Simulation summary

formula & space group & theory & remark & energy relative to the composition-weighted average of Y$_6$As$_5$Bi and Y$_6$P$_5$Bi in their C2/m forms [meV atom⁻¹] \\
\hline
Y$_6$As$_4$PBi & C2/m & hybrid DFT (HSE06) & doubtful: it includes the strain energy of another functional's geometry & 0.854 \\